DFT results

[r2SCAN+rVV10] capacitor at V = 0 (film: wurtzite Al0.75Sc0.25N (0001), both electrodes: TaC (111) with C termination), ordered-alloy slab of 8 cation planes, minority cations forming zigzag chains, NaCl-structure TaC strained to fit the slab, abrupt single-domain approximation, interface where the polarization points into the slab (remark: not checked against measurements): areal density of N(film)–C(electrode) contacts = 11.1 per nm², minimum distance between N in the film and C in the electrode = 1.43 Å, interatomic distance averaged over N(film)···C(electrode) contacts = 1.46 Å, areal density of Sc(film)–C(electrode) contacts = 8.4 per nm², minimum distance between Sc in the film and C in the electrode = 2.31 Å, interatomic distance averaged over Sc(film)···C(electrode) contacts = 2.31 Å
[r2SCAN+rVV10] capacitor at V = 0 (film: wurtzite Al0.67Sc0.33N (0001), both electrodes: TiC (111) with C termination), 8 cation planes thick, ordered alloy with zigzag chains of the rarer cation, rock-salt TiC strained to fit the film, single domain, at the interface that the polarization points away from (remark: not checked against measurements; the electrode is strained by up to 7.1%; an electrode reconstructed; an interface reacted): areal density of N(film)–C(electrode) contacts = 3.6 per nm², minimum distance between N in the film and C in the electrode = 1.41 Å, interatomic distance averaged over N(film)···C(electrode) contacts = 1.41 Å, areal density of N(film)–Ti(electrode) contacts = 10.9 per nm², minimum distance between N in the film and Ti in the electrode = 1.99 Å, interatomic distance averaged over N(film)···Ti(electrode) contacts = 2.01 Å